DFT results

Task: estimate the r2SCAN meta-GGA result for SnCl2F2 in I4/mmm.
Answer: principal EFG component V_zz at Cl 27.47 10²¹ V/m², EFG asymmetry parameter η at Cl 0.00, ³⁵Cl NQR frequency 27.13 MHz and magnitude of the quadrupole coupling constant (QCC) of ³⁵Cl 54.27 MHz